First-principles data

ScTiAg$_8$ [#83] by WC => density of states within about 0.2 eV of the Fermi level 0.307 states/eV per atom
Pr2Sn2O5S2 [I4/mmm], on the lattice of Pr2Ti2O5S2 by DFT-PBEsol => net magnetic moment 0.4 μB per atom
Ba2LaRuO6 [R-3], +2% uniaxial strain along [11-20] by optB88-vdW (remark: not the ground state) => net magnetic moment 0.3 μB per atom
NaPbSeCl [#160] by DFT-PBEsol => hole mass (harmonic mean over directions) 0.817 m_e, shear modulus (Hill average) 14.64 GPa, Young's modulus (Hill average) 37.72 GPa, elastic constant C11 52.88 GPa, elastic constant C12 19.54 GPa
Au$_2$ZnSiS$_4$ [#31], -2.4% biaxial strain in the (001) plane by DFT-PBEsol (remark: without LO-TO splitting) => highest zone-center phonon frequency 520 cm⁻¹
In$_2$Ga$_2$NSb$_3$ [#25] by DFT-r2SCAN => formation energy 0.0 eV per atom
Sn$_2$F$_3$Br [#63] by SOGGA => hole mass (harmonic mean over directions) 0.781 m_e
RbK2Cu3As2 [No. 166] by DFT (LDA) => mean electron effective mass 0.29 electron masses
TlYTe$_2$ [#160] by BLYP => mean electron effective mass 0.57 electron masses
ZrCo$_5$ [#216] by MACE-MPA-0 (machine-learned potential) => shear modulus (Hill average) 66.59 GPa, Young's modulus (Hill average) 178.2 GPa, elastic constant C11 262.5 GPa, elastic constant C12 144.2 GPa, elastic constant C44 72.07 GPa, Poisson's ratio (Hill average) 0.338
La$_2$H$_2$ClI$_3$ [#156] by HSE06+BSE (remark: doubtful) => binding energy of the lowest direct exciton 0.519 eV, refractive index at 589 nm with excitons 2.354
AgZnAsO$_4$ [#82] by DFT-PBEsol => mean electron effective mass 0.33 electron masses
ZrVS$_3$Se [#156], on the lattice of ZrSnS3Se by DFT-HSE06 => calculated band gap 0.0 eV
KCuTe [#194] by DFT-PBEsol => elastic constant C33 36.49 GPa, elastic constant C44 13.80 GPa, Poisson's ratio (Hill average) 0.243, longitudinal speed of sound in a polycrystal 3.648 km/s, transverse speed of sound in a polycrystal 2.124 km/s, elastic Debye temperature 231.1 K
Cu2CdGeTe4 [I-42m] by DFT-r2SCAN => lattice constant a 6.183 Å, lattice constant c 12.00 Å, density 5.956 g/cm³, mean distance to the nearest neighbour 2.614 Å [measured: a = 6.114 Å (tetragonal, XRD), density = 6.05 g/cm³ (tetragonal)]
B3AlAsSb3 [R3m] by DFT-r2SCAN => volume 19 Å³ per atom
TaNbAgCl$_{12}$ [#1] by rVV10 => shear modulus (Hill average) 9.52 GPa, Young's modulus (Hill average) 24.50 GPa, highest zone-centre vibration of the computed cell 388.2 cm⁻¹, energy of mixing from Ta2AgCl12 and Nb2AgCl12 in the P-1 structure -0.028 meV/atom, Poisson's ratio (Hill average) 0.286
LaY2Cd [P4/mmm], on the lattice of LaY2In by DFT (LDA) => density of states within about 0.2 eV of the Fermi level 1.370 states/eV per atom, mean Fermi velocity 2.551 10⁵ m/s
BaVNiP$_2$ [#119], -0.8% biaxial strain in the (110) plane by SevenNet-0 (machine-learned potential) => volume 19 Å³ per atom
BaAgBiSeS$_2$ [#6] by DFT-r2SCAN => formation energy -1.0 eV per atom
La$_2$CrMoO$_8$ [#5], +1% uniaxial strain along [001] by PBEsol+DMFT => largest lasting moment of a d shell in the paramagnet 1.843 μB, largest instantaneous moment of a d shell 2.239 μB
YPdAg$_4$ [#160] by DFT-PBEsol => lowest optical phonon at the zone centre (negative if imaginary) 39.97 cm⁻¹
Mn2SiSe4 [Cmmm] by DFT-r2SCAN => lowest optical phonon at the zone centre (negative if imaginary) 82.03 cm⁻¹
Sn4Zn2S3Se3 [P3m1], on the lattice of Hg4Zn2S3Se3 by DFT-r2SCAN (remark: doubtful: the gap is so narrow that the bands may be crossed or inverted) => calculated band gap 0.1 eV
TaAu [#67], at 10 GPa by WC => calculated band gap 0.0 eV
TiAgAl$_2$ [#225] by DFT-HSE06 (remark: doubtful: it includes the strain energy of another functional's geometry) => formation energy 0.0 eV per atom
LaYAgMg [#99] by DFT-r2SCAN => resistivity times mean free path, ρλ (in the basal plane) 18.99 10⁻¹⁶ Ω m², resistivity times mean free path, ρλ (along c) 28.93 10⁻¹⁶ Ω m²
BaAgIBr2 [C2/m] by DFT-r2SCAN => mean distance from I to its nearest neighbour 2.886 Å, mean distance from Br to its nearest neighbour 2.712 Å
Ag$_3$Au$_3$Zn$_4$ [#12] by optB88-vdW => calculated band gap 0.0 eV
WCu$_5$ [#155], on the lattice of WPt5 by DFT-PBEsol (remark: doubtful: the cells may be in different spin or electronic states, so their differences needn't come from the stated change) => resistivity times mean free path, ρλ (along c) 29.17 10⁻¹⁶ Ω m²
HfPdNi$_2$Ge$_2$ [#99] by revTPSS (remark: doubtful: it includes the strain energy of another functional's geometry) => formation energy -0.5 eV per atom
TaTiGe$_2$ [#10] by DFT-r2SCAN => formation energy -0.3 eV per atom